DFT results

DFT-LDA gives MnFeIr6Al4 in C2/m a density of states within about 0.4 eV of the Fermi energy of 0.527 states/eV per atom, an electron spin polarization in an energy window around EF of -24.98 % and a largest local magnetic moment (spin contribution) of 3.552 μ_B.
r2SCAN meta-GGA predicts that Zn3Sn3SbP5 in Cm has a density of states within about 0.4 eV of the Fermi energy of 0.098 states/eV per atom and an energy of mixing ΔE_mix (reference states: ZnSnP2 and ZnSnSb2, both in space group R3m) of 34.86 meV per atom.